DFT results

Task: estimate the SCAN result for orthorhombic hydrogen chloride (Pnma).
Answer: hole mass (harmonic mean over directions) 1.994 m_e